{"formula": "CaYNi4Si4", "sg": "#65", "case": "Pd substitutional on Ni (Pd_{Ni}), substitution level 1/12", "xc": "DFT-HSE06", "substitution energy [eV]": -0.4}
{"formula": "TaSn3S4Se4", "sg": "#6", "case": "As substitutional on Se (As_{Se}) (site 1 of 3), substitution level 1/8", "xc": "PET-OMat-S (machine-learned potential)", "remark": "doubtful: it includes the strain energy of another functional's geometry", "substitution energy [eV]": 0.9}
{"formula": "Nb2Pd", "sg": "#69", "case": "Ti substitutional on Nb (Ti_{Nb}), substitution level 1/18", "xc": "r²SCAN+SOC", "remark": "doubtful: it includes the strain energy of another functional's geometry", "substitution energy [eV]": -0.1}
{"formula": "Y3Pd12In", "sg": "P4/mmm", "case": "Sc substituting for Y (site 2 of 2), 1 in 6", "xc": "DFT-r2SCAN", "substitution energy [eV]": 0.1}
{"formula": "Al3PAs2", "sg": "#6", "case": "Sb substitutional on P (Sb_{P}) (site 1 of 2), substitution level 1/8", "xc": "DFT (LDA)", "remark": "doubtful: it includes the strain energy of another functional's geometry", "substitution energy [eV]": 1.1}
{"formula": "Pb4SnS5", "sg": "#12", "case": "Cl substitutional on S (Cl_{S}) (next to 5 Pb and 1 Sn), substitution level 1/15", "xc": "DFT (LDA)", "remark": "doubtful: it includes the strain energy of another functional's geometry", "substitution energy [eV]": -0.7}
{"formula": "ullmannite-type IrSbS", "case": "P substitutional on S (P_{S}), substitution level 1/8", "xc": "r²SCAN+D3(BJ)-ATM", "substitution energy [eV]": 0.9}
{"formula": "CaLaPd5P2", "sg": "#123", "case": "Zr substitutional on La (Zr_{La}), substitution level 1/4", "xc": "r²SCAN-L", "remark": "doubtful: it includes the strain energy of another functional's geometry", "substitution energy [eV]": 2.1}
{"formula": "In2Ga4BP7", "sg": "#8", "case": "Pb substitutional on In (Pb_{In}) (site 2 of 2), substitution level 1/4", "xc": "DFT-HSE06", "remark": "doubtful: it includes the strain energy of another functional's geometry", "substitution energy [eV]": 2.1}
{"formula": "W3Si5C8", "sg": "#6", "case": "Sn substitutional on C (Sn_{C}) (site 6 of 8), substitution level 1/16", "xc": "PET-OMat-S (machine-learned potential)", "substitution energy [eV]": 3.6}
{"formula": "BeAl2SiN4", "sg": "#121", "case": "Zn substitutional on Al (Zn_{Al}), substitution level 1/16", "xc": "SevenNet-0 (machine-learned potential)", "substitution energy [eV]": 3.5}
{"formula": "TaTi2C3", "sg": "#164", "case": "P substitutional on C (P_{C}) (next to 3 Ta and 3 Ti), substitution level 1/12", "xc": "DFT-r2SCAN", "substitution energy [eV]": 1.7}
{"formula": "Fe13Ge3", "sg": "Pm-3m", "case": "Mg substituting for Fe (site 2 of 4), 1 in 26", "xc": "SevenNet-0 (machine-learned potential)", "substitution energy [eV]": 0.4}
{"formula": "In8N3As5", "sg": "#119", "case": "S substitutional on As (S_{As}) (site 2 of 2), substitution level 1/10", "xc": "PET-MAD-S 1.6 (machine-learned potential)", "substitution energy [eV]": -1.3}
{"formula": "RbKAuSb", "sg": "#11", "case": "Cs substitutional on Rb (Cs_{Rb}), substitution level 1/8", "xc": "DFT-PBEsol", "substitution energy [eV]": -0.1}
{"formula": "Sc2IrO6", "sg": "#136", "case": "Yb substitutional on Sc (Yb_{Sc}), substitution level 1/8", "xc": "PET-OMat-S (machine-learned potential)", "substitution energy [eV]": -0.4}
{"formula": "cubic magnesium germanide", "case": "Br substitutional on Ge (Br_{Ge}), substitution level 1/16", "xc": "MACE-MPA-0 (machine-learned potential)", "substitution energy [eV]": 0.4}
{"formula": "ordered In0.4Ga0.6Sb", "sg": "#22", "case": "As substitutional on Sb (As_{Sb}) (next to 4 Ga and 2 Sb), substitution level 1/15", "xc": "DFT-PBEsol", "substitution energy [eV]": 0.0}
{"formula": "As2Se3 (arsenic triselenide)", "sg": "#12", "case": "B substitutional on As (B_{As}) (6-fold site), substitution level 1/12", "xc": "r²SCAN+rVV10", "substitution energy [eV]": 0.8}
{"formula": "MgPb3S4", "sg": "C2/m", "case": "Sb substituting for Mg, 1 in 6", "xc": "PET-OMat-S (machine-learned potential)", "substitution energy [eV]": 2.4}
{"formula": "Pt9In2Bi", "sg": "#123", "case": "As substitutional on Bi (As_{Bi}), substitution level 1/4", "xc": "r²SCAN+SOC", "remark": "doubtful: it includes the strain energy of another functional's geometry", "substitution energy [eV]": -0.2}
{"formula": "Al2NP", "sg": "#115", "case": "O substitutional on N (O_{N}), substitution level 1/8", "xc": "DFT (LDA)", "remark": "doubtful: it includes the strain energy of another functional's geometry", "substitution energy [eV]": -2.2}
{"formula": "A15 Nb3Te", "case": "Cd substitutional on Nb (Cd_{Nb}), substitution level 1/24", "xc": "PET-OMat-S (machine-learned potential)", "substitution energy [eV]": 1.8}
{"formula": "zeta-niobium pentoxide", "case": "Zr substitutional on Nb (Zr_{Nb}), substitution level 1/8", "xc": "DFT-PBEsol", "substitution energy [eV]": 0.5}
{"formula": "ordered Mg0.75Zn0.25Cu2", "sg": "#8", "case": "Ag substitutional on Cu (Ag_{Cu}) (site 3 of 4), substitution level 1/24", "xc": "PET-OMat-S (machine-learned potential)", "substitution energy [eV]": 0.3}
{"formula": "Sn2Ge3C", "sg": "#156", "case": "N substitutional on C (N_{C}), substitution level 1/4", "xc": "PET-MAD-S 1.6 (machine-learned potential)", "substitution energy [eV]": -0.7}
{"formula": "ZrSnS3Se", "sg": "#44", "case": "Pb substitutional on Sn (Pb_{Sn}), substitution level 1/4", "xc": "DFT-PBEsol", "substitution energy [eV]": 1.1}
{"formula": "Ca5Pd2", "sg": "P-1", "case": "Ti substituting for Ca (4-fold site), 1 in 20", "xc": "MS-PBEl", "remark": "doubtful: it includes the strain energy of another functional's geometry", "substitution energy [eV]": 1.2}
{"formula": "Sn2Ge5Se2Te5", "sg": "Cm", "case": "I substituting for Se (next to 6 Ge), 1 in 6", "xc": "DFT-PBEsol", "substitution energy [eV]": 0.5}
{"formula": "ordered In0.1Al0.9Sb", "sg": "#1", "case": "Mg substitutional on Al (Mg_{Al}) (site 9 of 9), substitution level 1/18", "xc": "r²SCAN+D3(BJ)-ATM", "substitution energy [eV]": 0.4}
{"formula": "TaSiTe", "sg": "#129", "case": "Se substitutional on Te (Se_{Te}), substitution level 1/8", "xc": "MACE-MPA-0 (machine-learned potential)", "remark": "doubtful: it includes the strain energy of another functional's geometry", "substitution energy [eV]": -0.4}
{"formula": "Ca3Zn", "sg": "#63", "case": "Hf substitutional on Ca (Hf_{Ca}) (6-fold site), substitution level 1/18", "xc": "SevenNet-0 (machine-learned potential)", "substitution energy [eV]": 1.6}